According to HSE06, on the structure from r2SCAN+rVV10, rock-salt MgSe in Fm-3m has an optical dielectric constant ε∞ calculated with HSE06 of 5.88. As measured, it has an electronic permittivity of 5.95 (rock-salt).
According to HSE06, on the structure from HSEsol, rhombohedral NaAlS2 in R-3m has an optical dielectric constant ε∞ calculated with HSE06 of 4.76.